Calculated properties

transition-state theory on HSE06-D3(BJ)//r2SCAN+rVV10 gives the reaction O-[C3H9Si]* + MoO2Cl2 → O-MoOCl2(O[C3H9Si])* at a full inhibitor layer of (dimethylamino)trimethylsilane (bound by SiMe3(NMe2) + H* → SiC3H9* + C2H7N; 0.7 per nm²) on methylated amorphous SiO2 with 2.8 Si-CH3/nm² and 1.4 OH/nm² (model of SiOCH) (10 Pa gas pressure, 1.45 nm² cell) (remark: not checked against measurements; one patch of a glass that a learned potential made; the product can fall back, so it assumes a further step that takes 1 s; the slab may have a lower form; with estimated vibrations) a log10 of net reaction events per site per second at 250 °C, disregarding competing reactions of -12.2, a log10 of net reaction events per site per second at 400 °C, disregarding competing reactions of -10.4 and a log10 of net reaction events per site per second at 550 °C, disregarding competing reactions of -11.0.
transition-state theory on ωB97M-V//r2SCAN+rVV10 gives the reaction O-[C3H7Cl2Si]* + HfCp(NMe2)3 → O-Hf(C5H5)(NMe2)2* + [C3H7Cl2Si]NMe2 (HfCp(NMe2)3 = (cyclopentadienyl)tris(dimethylamido)hafnium) at a full inhibitor layer of trichloro(propyl)silane (bound by Si(nPr)Cl3 + H* → SiC3H7Cl2* + HCl; 2.5 per nm²) on amorphous HfO2 surface bearing 6.7 OH groups per nm² (10 Pa gas pressure, 1.19 nm² cell) (remark: not checked against measurements; from a constrained structure, not a true saddle; one patch of a glass that a learned potential made; the final products' energy is unknown; with estimated vibrations) a log10 of net reaction events per site per second at 150 °C, disregarding competing reactions of -39.3, a log10 of net reaction events per site per second at 250 °C, disregarding competing reactions of -33.1 and a log10 of net reaction events per site per second at 350 °C, disregarding competing reactions of -29.0.
transition-state theory on ωB97M-V//r2SCAN+rVV10 predicts that the reaction [C4H11O3Si]* + Mo(CO)6 → [C4H11O3Si]Mo(CO)5* + CO at a full inhibitor layer of butyltrihydroxysilane (bound by Si(nBu)(OH)3 + NH2* → SiC4H11O3* + NH3; 3.4 per nm²), less one molecule per cell, on amorphous Si3N4 with 4.3×10¹⁴ cm⁻² NH2 and 4.3×10¹⁴ cm⁻² NH (10 Pa gas pressure, 1.16 nm² cell) (remark: not checked against measurements; an unconfirmed saddle; its edge-sharing tetrahedra may be unusually reactive; one patch of a glass that a learned potential made; the reference layer relaxed to a lower form; the separated products may be too high; the slab has a lower form; with estimated vibrations) has a log10 of net reaction events per site per second at 150 °C, disregarding competing reactions of -7.9, a log10 of net reaction events per site per second at 250 °C, disregarding competing reactions of -6.6 and a log10 of net reaction events per site per second at 350 °C, disregarding competing reactions of -5.7.
transition-state theory on r2SCAN+rVV10 predicts that the reaction HfCpCl3 → C5H4Cl3Hf* + H* (by C-H scission; HfCpCl3 = trichloro(cyclopentadienyl)hafnium) at a full inhibitor layer of (dimethylamino)trimethylsilane (bound by SiMe3(NMe2) → SiC5H14N* + ½ H2; 1.9 per nm²) on bare Ru(0001) surface (10 Pa gas pressure, 1.57 nm² cell) (remark: not checked against measurements; from a constrained structure, not a true saddle; the inhibitors move aside, over an unknown barrier; the top may be a constrained point on the way into the layer; with estimated vibrations) has a log10 of net reaction events per site per second at 150 °C, disregarding competing reactions of -6.9, a log10 of net reaction events per site per second at 250 °C, disregarding competing reactions of -5.9 and a log10 of net reaction events per site per second at 350 °C, disregarding competing reactions of -5.3.
transition-state theory on optB88-vdW//r2SCAN+rVV10 predicts that the reaction C6H11O* + H* → C6H12O at a full inhibitor layer of 3-hexyne (bound by hexyne + H* → C6H11*; 2.7 per nm²) on amorphous TiO2 surface bearing 4.1 OH groups per nm² (lateral cell area: 1.46 nm²) (remark: r2SCAN+rVV10 missed its lab check on layers' densities and losses; one patch of a glass that a learned potential made; the loss may only thin the layer) has a log10 of net reaction events per site per second at 150 °C, disregarding competing reactions of -7.2, a log10 of net reaction events per site per second at 250 °C, disregarding competing reactions of -2.2, a log10 of net reaction events per site per second at 350 °C, disregarding competing reactions of 1.2 and a log10 of net reaction events per site per second at 450 °C, disregarding competing reactions of 3.7.
transition-state theory on rev-vdW-DF2//r2SCAN+rVV10 predicts that the reaction O-[C3H9Si]* + GaMe3 → O-GaMe2* + [C3H9Si]Me (GaMe3 = trimethylgallium) at a full inhibitor layer of (dimethylamino)trimethylsilane (bound by SiMe3(NMe2) + H* → SiC3H9* + C2H7N; 2.7 per nm²), less one molecule per cell, on amorphous Al2O3 surface bearing 7.2 OH groups per nm² (10 Pa gas pressure, 1.11 nm² cell) (remark: not checked against measurements; an unconfirmed saddle; one patch of a glass that a learned potential made; the slab has a lower form; with estimated vibrations) has a log10 of net reaction events per site per second at 150 °C, disregarding competing reactions of -16.6, a log10 of net reaction events per site per second at 250 °C, disregarding competing reactions of -13.9 and a log10 of net reaction events per site per second at 350 °C, disregarding competing reactions of -12.1.
transition-state theory on rev-vdW-DF2//r2SCAN+rVV10 predicts that the reaction [C2H3O2]* + Hf(NEtMe)4 → NEtMe* + [C2H3O2]Hf(NEtMe)3* (Hf(NEtMe)4 = tetrakis(ethylmethylamido)hafnium) at a full inhibitor layer of acetic acid (bound by AcOH → C2H3O2* + ½ H2; 7.4 per nm²) on bare W(110) surface (10 Pa gas pressure, 1.48 nm² cell) (remark: not checked against measurements; a surface atom is drawn up, over an unknown barrier; from a constrained structure, not a true saddle; the final products' energy is unknown; with estimated vibrations) has a log10 of net reaction events per site per second at 150 °C, disregarding competing reactions of -98.4, a log10 of net reaction events per site per second at 250 °C, disregarding competing reactions of -81.0 and a log10 of net reaction events per site per second at 350 °C, disregarding competing reactions of -69.1.
transition-state theory on r2SCAN+rVV10 gives the reaction HfCp(NMe2)3 → Hf(C5H5)(NMe2)2* + NMe2* (HfCp(NMe2)3 = (cyclopentadienyl)tris(dimethylamido)hafnium) at a full inhibitor layer of iodoethane (bound by EtI → C2H5* + I*; 2.7 per nm²) on bare Cu(111) surface (10 Pa gas pressure, 1.48 nm² cell) (remark: not checked against measurements; a structure isn't fully relaxed; from a constrained structure, not a true saddle; the final products' energy is unknown; the inhibitors move aside, over an unknown barrier; with estimated vibrations) a log10 of net reaction events per site per second at 150 °C, disregarding competing reactions of -19.2, a log10 of net reaction events per site per second at 250 °C, disregarding competing reactions of -16.6 and a log10 of net reaction events per site per second at 350 °C, disregarding competing reactions of -14.8.
transition-state theory on r2SCAN+rVV10 predicts that the reaction Ru(tmm)(CO)3 → Ru(tmm)(CO)2* + CO (Ru(tmm)(CO)3 = tricarbonyl(trimethylenemethane)ruthenium) at a full inhibitor layer of acetylacetone (enol) (bound by Hacac + OH* → C5H7O2* + H2O; 2.8 per nm²), less one molecule per cell, on Cu2O(100) with 5.6 bridging OH/nm² (model of native copper oxide) (10 Pa gas pressure, 1.43 nm² cell) (remark: not checked against measurements; from a constrained structure, not a true saddle; with estimated vibrations) has a log10 of net reaction events per site per second at 150 °C, disregarding competing reactions of -11.9, a log10 of net reaction events per site per second at 250 °C, disregarding competing reactions of -9.9 and a log10 of net reaction events per site per second at 350 °C, disregarding competing reactions of -8.5.
transition-state theory on r2SCAN+rVV10 predicts that the reaction O-H* + RuO4 → O-RuO3(OH)* on amorphous WO3 with 4.1 OH per nm² (a model of tungsten's native oxide) (1.46 nm² cell, gas at 10 Pa) (remark: this method missed its lab check on sticking probabilities; a lower path may exist; one patch of a glass that a learned potential made; the product can fall back, so it assumes a further step that takes 1 s; the product isn't quite the equation's; with estimated vibrations) has a log10 of net reaction events per site per second at 150 °C, disregarding competing reactions of -15.8, a log10 of net reaction events per site per second at 250 °C, disregarding competing reactions of -15.0, a log10 of net reaction events per site per second at 350 °C, disregarding competing reactions of -14.5 and a log10 of net reaction events per site per second at 450 °C, disregarding competing reactions of -14.0.
transition-state theory on r2SCAN+rVV10 gives the reaction ZrCl4 → ZrCl3* + Cl* on bare TiN(100) slab (10 Pa gas pressure, 1.16 nm² cell) (remark: this method missed its lab check on sticking probabilities; the product can fall back, so it assumes a further step that takes 1 s) a log10 of net reaction events per site per second at 150 °C, disregarding competing reactions of -15.7, a log10 of net reaction events per site per second at 250 °C, disregarding competing reactions of -12.5, a log10 of net reaction events per site per second at 350 °C, disregarding competing reactions of -10.3 and a log10 of net reaction events per site per second at 450 °C, disregarding competing reactions of -8.7.
transition-state theory on optB88-vdW//r2SCAN+rVV10 predicts that the reaction Ru(tmm)(CO)3 → Ru(CO)3* + tmm* (Ru(tmm)(CO)3 = tricarbonyl(trimethylenemethane)ruthenium) at a full inhibitor layer of aniline (bound by aniline → C6H6N* + H*; 4.5 per nm²) on bare C54-TiSi2(001) (1.57 nm² cell, gas at 10 Pa) (remark: not checked against measurements; from a constrained structure, not a true saddle; the final products' energy is unknown; the inhibitors move aside, over an unknown barrier; the slab has a lower form; with estimated vibrations) has a log10 of net reaction events per site per second at 150 °C, disregarding competing reactions of -43.6, a log10 of net reaction events per site per second at 250 °C, disregarding competing reactions of -35.7 and a log10 of net reaction events per site per second at 350 °C, disregarding competing reactions of -30.3.
transition-state theory on rev-vdW-DF2//r2SCAN+rVV10 predicts that the reaction Ru(EtCp)2 → C14H17Ru* + H* (by C-H scission; Ru(EtCp)2 = bis(ethylcyclopentadienyl)ruthenium) at a full inhibitor layer of 3-hexyne (bound by hexyne → C6H9* + ½ H2; 3.3 per nm²), less one molecule per cell, on bare Mo(110) (1.54 nm² cell, gas at 10 Pa) (remark: not checked against measurements; assumes that the H is carried off; with estimated vibrations) has a log10 of net reaction events per site per second at 150 °C, disregarding competing reactions of 0.1, a log10 of net reaction events per site per second at 250 °C, disregarding competing reactions of -0.2 and a log10 of net reaction events per site per second at 350 °C, disregarding competing reactions of -0.4.